Computed values

La3In4Ge (space group I4/mcm) by r2SCAN+rVV10 → net spin moment 0.0 Bohr magnetons per atom
Cu16Zn8Sn7RuS32 (space group Cm) by r2SCANh → net spin moment 0.0 Bohr magnetons per atom
strontium telluride SrTe2 (space group I4/mcm) by rev-vdW-DF2 → net spin moment 0.0 Bohr magnetons per atom
CaGa4 (space group I4/mmm) by r2SCAN → net spin moment 0.0 Bohr magnetons per atom